Computed values

[DFT-r2SCAN] amorphous FeCoB (atomic ratio Fe:Co:B = 40:25:35) (remark: a learned potential made the glass): cv (harmonic, 500 K) = 0.559 J/(g K), cv (harmonic, 600 K) = 0.574 J/(g K)
[r2SCAN+rVV10] amorphous Si70Ca24B6 oxynitride with 16% N (remark: a learned potential made the glass): cv (harmonic, 100 K) = 0.268 J/(g K), cv (harmonic, 150 K) = 0.418 J/(g K), cv (harmonic, 200 K) = 0.543 J/(g K), cv (harmonic, 250 K) = 0.645 J/(g K), cv (harmonic, 300 K) = 0.730 J/(g K), cv (harmonic, 400 K) = 0.857 J/(g K)
[r2SCAN+rVV10] amorphous Hf–Zr–O–N (34.7 at.% Hf, 3.4 at.% Zr, 33.4 at.% O and 28.5 at.% N) (remark: a learned potential made the glass): cv (harmonic, 500 K) = 0.299 J/(g K), cv (harmonic, 600 K) = 0.309 J/(g K)
[r2SCAN+rVV10] amorphous Al₂₇.₇Si₁₀.₂O₆₂ (remark: a learned potential made the glass): cv (harmonic, 500 K) = 1.00 J/(g K), cv (harmonic, 600 K) = 1.06 J/(g K)
[r2SCAN+rVV10] amorphous Si–Y–B–O–N (21.5 at.% Si, 16 at.% Y, 2.4 at.% B, 39.1 at.% O and 21 at.% N) (remark: a learned potential made the glass): cv (harmonic, 500 K) = 0.691 J/(g K), cv (harmonic, 600 K) = 0.729 J/(g K)
[r2SCAN+rVV10] amorphous Sn71Ga16Zn13 oxide (remark: a learned potential made the glass): cv (harmonic, 500 K) = 0.468 J/(g K), cv (harmonic, 600 K) = 0.484 J/(g K)
[r2SCAN+rVV10] amorphous Sn₂₆Si₃.₉W₂.₆O₆₇.₅ (remark: a learned potential made the glass): cv (harmonic, 100 K) = 0.157 J/(g K), cv (harmonic, 150 K) = 0.236 J/(g K), cv (harmonic, 200 K) = 0.298 J/(g K), cv (harmonic, 250 K) = 0.346 J/(g K), cv (harmonic, 300 K) = 0.382 J/(g K), cv (harmonic, 400 K) = 0.430 J/(g K)
[r2SCAN+rVV10] amorphous Zr–Y–Si–O–N (25.9 at.% Zr, 10.1 at.% Y, 2.7 at.% Si, 39.2 at.% O and 22.1 at.% N) (remark: a learned potential made the glass): cv (harmonic, 500 K) = 0.521 J/(g K), cv (harmonic, 600 K) = 0.538 J/(g K)